Simulation summary

Within r2SCAN meta-GGA, Na_{Ca} in CaAgRhH6 (F-43m) (1-in-8 replacement) is found to have a lattice constant a of 6.996 Å, a mean distance from the doped site to its 12 nearest neighbours of 2.479 Å and a change in volume per atom of -0.650 %. Within r2SCAN+rVV10, Ge_{Zn} in hexagonal ZnSe (1-in-18 replacement) is found to have a substitution energy of 2.37 eV. Within GGA-PBEsol, a (110)-oriented surface of In2AsSb (Pmc21) (3.9-Å-thick slab) is found to have a surface energy of 0.39 J/m2. A sheet of InSb2Te4 was studied in WC, where its density of states within about 0.4 eV of the Fermi level equals 0.380 states/eV per atom.